First-principles data

## transfer of one hydrogen atom from (CH3)3CNH2* to the surface, leaving (CH3)3CNH*, on Mo(110) initially covered with 2.3 EtCp groups/nm², simulation cell of 1.75 nm² in the surface plane
optB88-vdW//rev-vdW-DF2 results
remark: the same calculation in rev-vdW-DF2 missed its lab check on clean surfaces' barriers; any barrier to entering the layer is left out
energy of the transition state relative to the gas-phase reactant: -0.15 eV

## Pca2₁ ZrO2 with 6.25% La on cation sites, compensated by vacancies on 1.56% of O sites, in-plane lattice fixed to the polar phase's (111) plane at +3% biaxial strain, most stable orientation of this phase, one Zr30La2O63 special quasirandom structure
r2SCAN+rVV10 results
effective coordination number of La: 7.0
mean bond length of La: 2.441 Å
effective coordination number of Zr: 6.3
mean bond length of Zr: 2.149 Å
effective coordination number of O: 3.2
mean bond length of O: 2.156 Å

## clean (110) surface of InAs, etch step (*As)2(*AsBr)InBr → the surface without it + InBr(g) (InBr leaving; once the site has reacted with 1 Br2), lateral cell area of 1.57 nm²
rev-vdW-DF2//r2SCAN+rVV10 results
remark: not checked against measurements
reaction energy (to the separated products): 1.80 eV

## α-aluminium oxide, Hf_Al-Ga_Al pair, global-minimum configuration found for each charge state
r2SCAN results
remark: not checked against measurements
lowest principal value of the elastic dipole (positive if it expands the crystal) (charge +1, Fermi level at the valence band top): 19.8 eV
middle principal value of the elastic dipole (positive if it expands the crystal) (charge +1, Fermi level at the valence band top): 19.8 eV
highest principal value of the elastic dipole (positive if it expands the crystal) (charge +1, Fermi level at the valence band top): 23.3 eV

## monoclinic HfO2 in P21/c, Nb on Hf's site next to S on O's site, charge -1, spin 1, on the O site with 3 Hf at a mean 2.08 Å, about C1 symmetry
HSE06 results
net spin on all the Hf atoms: 0.12 electrons
net spin on all the Nb atoms: 1.44 electrons
net spin on all the O atoms: 0.39 electrons
net spin on all the S atoms: 0.05 electrons

## reaction Ru(CH2CHCHCH2)(PhEt)* → Ru(CH2CHCHCH2)* + PhEt* on Ru(10-11), PhEt: ethylbenzene
harmonic transition-state theory on RPBE//rev-vdW-DF2 results
remark: an adsorbate's ring lies on the surface, and has nearly left its metal
log10 of the forward rate constant in s⁻¹ (200 °C): 9.4
log10 of the forward rate constant in s⁻¹ (300 °C): 9.9
log10 of the forward rate constant in s⁻¹ (400 °C): 10.3

## non-crystalline InGaZnO4, O atom (bonded to 1 In, 2 Ga and 1 Zn; 3.19 Å from the defect) at an O vacancy with one H 2.6 Å away (charge -1; as H on metal; the missing O was bonded to 1 In, 1 Ga and 1 Zn; the metals nearest to the vacant site are In at 1.5 Å, Ga at 1.6 Å, Ga at 2.6 Å, Ga at 3.5 Å and Ga at 3.6 Å)
HSE06 on r2SCAN geometries results
remark: such values missed their lab check; a learned potential made the glass; the structure isn't a minimum in HSE06; metals trap two of the electrons, and in HSE06 such forms are almost never as stable as charge +1
quadrupole coupling C_Q of ¹⁷O: -2.17 MHz

## periclase (magnesium monoxide), Tc_Mg center, charge +3, spin 1, about D4h symmetry, nucleus: O with 1 Tc at 1.93 Å and 5 Mg at 2.18 to 2.36 Å, 1.93 Å from the atom with the most spin, mean of 4 alike
PBEsol on HSE06 geometries results
isotropic ¹⁷O hyperfine coupling a: -0.26 MHz
axial ¹⁷O hyperfine coupling b (A∥ = a + 2b): -6.44 MHz
quadrupole coupling eQVzz/h of ¹⁷O: 2.26 MHz
net spin on the atom (in its Voronoi cell): 0.067 electrons

## hexagonal TaN (tantalum(III) nitride) in P-6m2, P_i migration, P on the N site with that N atom displaced, fastest direction, in the (001) plane, 1 bar P2, dilute limit, no compound formation
RPBE + harmonic transition-state theory on rescaled r2SCAN geometries and vibrations results
remark: not checked against measurements; the small cell strains the interstitial, raising its energy; the small cell strains the saddle, raising its energy; a lower path may have been missed
log10 of the permeability in atoms/(m s) (100 °C): -112.8
log10 of the permeability in atoms/(m s) (400 °C): -54.6
log10 of the permeability in atoms/(m s) (800 °C): -27.6

## elemental silicon-I, H_i-Pt_Si pair, global-minimum configuration found for each charge state
DD-r2SCAN results
remark: the spin is unsure
relaxation volume (charge -1, Fermi level at the valence band top): 0.7 Å³
relaxation volume (charge -1, Fermi level at the conduction band bottom): 3.4 Å³
slope of the formation energy with tensile biaxial strain in the (001) plane (charge -1, Fermi level at the valence band top, minimum over orientations): -55 meV/%
slope of the formation energy with tensile biaxial strain in the (001) plane (charge -1, Fermi level at the valence band top, maximum over orientations): 52 meV/%
slope of the formation energy with tensile strain under uniaxial stress along [110] (charge -1, Fermi level at the valence band top, minimum over orientations): -91 meV/%
slope of the formation energy with tensile strain under uniaxial stress along [110] (charge -1, Fermi level at the valence band top, maximum over orientations): 76 meV/%

## rutile magnesium difluoride in P4_2/mnm, Ru_i center
HSE06 results
remark: a lower state may be missing; less sure for a partly filled d or f shell; the host's gap may be too narrow; this method missed its lab check
transition level above valence band (+3/+2): 2.97 eV
transition level below conduction band (+3/+2): 6.50 eV
transition level above valence band (+2/+1): 5.12 eV
transition level below conduction band (+2/+1): 4.35 eV
transition level above valence band (+1/0): 6.91 eV
transition level below conduction band (+1/0): 2.55 eV

## amorphous InGaZnO_x (In/Ga/Zn molar ratio 2/1/2), O atom (bonded to 2 In, 1 Ga and 1 Zn at 1.85 to 2.58 Å), defect-free quenched configuration #6
r2SCAN with semicore states results
remark: such values missed their lab check; a learned potential made the glass
quadrupole coupling C_Q of ¹⁷O: 3.64 MHz